DFT results

compound, system, theory, d(F–H) at the TS (bond formed) [Å], TS bond length of the Ge–H bond that is cleaved [Å], TS bond length of the Ge–F bond that is cleaved [Å], lower bound on the imaginary mode frequency at the first-order saddle point [cm⁻¹]
otherwise H-covered Si(111), "reaction F* + H* → HF(g) (recombinative desorption) at two neighbouring top atoms (Ge-F and Ge-H), 1.15 nm² cell", r²SCAN+rVV10, 1.16, 1.90, 2.05, 788
otherwise bare Ge(111) (2×2) adatom surface, "reaction F* + H* → HF(g) (recombinative desorption) at an adatom and the nearest rest atom (Ge-F and Ge-H), periodic surface cell, 1.66 nm²", r²SCAN+rVV10, 1.21, 1.78, 2.09, 871